the NiCoRu₂Ge₄(010) surface in Cm (7.5 Å film) was studied in DFT-PBEsol, where its near-Fermi-level density of states (DOS, window half-width ≈ 0.2 eV) equals 0.616 states/eV per atom.
the Al₃Cu₄(112̄0) surface in R3m (6.8 Å film) was studied in BLYP, where its near-Fermi-level density of states (DOS, window half-width ≈ 0.2 eV) equals 0.304 states/eV per atom.